DFT results

At the PET-MAD-S 1.6 (machine-learned potential) level, CuAu-I ordered GaInAs₂ (P4̄m2) (+0.75% (001) biaxial strain) shows a lowest zone-center optical phonon frequency (negative if imaginary) of 67.36 cm⁻¹. According to DFT (PBEsol), the barium sulfide BaS (P6₃/mmc) has a lowest zone-center optical phonon frequency (negative if imaginary) of 50.70 cm⁻¹. At the MACE-MPA-0 (machine-learned potential) level, the iridium aluminum silicide Ir₂AlSi₂ (P3̄m1) shows a lowest zone-center optical phonon frequency (negative if imaginary) of 106.8 cm⁻¹. According to SevenNet-0 (machine-learned potential), Ag2Au2OSe (Amm2) has a lowest zone-center optical phonon frequency (negative if imaginary) of 28.11 cm⁻¹. According to PET-OMAD-S (machine-learned potential), the tantalum tungsten nitride TaW₃N₄ (Amm2) has a lowest zone-center optical phonon frequency (negative if imaginary) of 118.0 cm⁻¹. According to PET-OMat-S (machine-learned potential), the nickel sulfide NiS (P4₂/mmc) has a lowest zone-center optical phonon frequency (negative if imaginary) of 156.3 cm⁻¹. According to DFT (PBEsol), the indium tin telluride InSnTe₂ (P4/mmm) (-0.5% (001) biaxial strain) has a lowest zone-center optical phonon frequency (negative if imaginary) of 30.92 cm⁻¹. According to DFT (PBE), wurtzite MgO (P6₃mc) has a lowest zone-center optical phonon frequency (negative if imaginary) of 187.1 cm⁻¹ and an average ε∞ of 2.982. In the lab, MgO (Fm-3m) shows an electronic permittivity of 3.01. According to PET-OMat-S (machine-learned potential), the magnesium cadmium zinc sulfide Mg₃CdZn₂S₆ (P3m1) has a lowest zone-center optical phonon frequency (negative if imaginary) of 32.90 cm⁻¹. According to MACE-MPA-0 (machine-learned potential), a two-dimensional structure of tin bismuth telluride SnBi₂Te₄ (with the lattice vectors of GeBi₂Te₄) has a lowest zone-center optical phonon frequency (negative if imaginary) of 25.64 cm⁻¹. At the PBE+D3 level, the cesium copper indium iodide Cs₂CuInI₆ (Fm3̄m) shows a lowest zone-center optical phonon frequency (negative if imaginary) of -35.90 cm⁻¹. According to SevenNet-0+D3(BJ) (machine-learned potential), the lanthanum lutetium tantalum oxide La₂LuTaO₇ (Cmmm) has a lowest zone-center optical phonon frequency (negative if imaginary) of -130.5 cm⁻¹. At the MACE-MPA-0 (machine-learned potential) level, the cobalt palladium silicide CoPdSi₂ (Pmn2₁) shows a lowest zone-center optical phonon frequency (negative if imaginary) of 99.94 cm⁻¹. According to PET-OMat-S (machine-learned potential), hcp Rh (P6₃/mmc) has a lowest zone-center optical phonon frequency (negative if imaginary) of 133.5 cm⁻¹. According to MACE-MPA-0 (machine-learned potential), the niobium tungsten molybdenum germanide NbWMo₂Ge₈ (Pmmm) has a lowest zone-center optical phonon frequency (negative if imaginary) of 86.47 cm⁻¹. According to DFT (PBEsol), the indium copper oxide InCu₇O₄ (C2/m) (-1% (001) biaxial strain) has a lowest zone-center optical phonon frequency (negative if imaginary) of 32.79 cm⁻¹.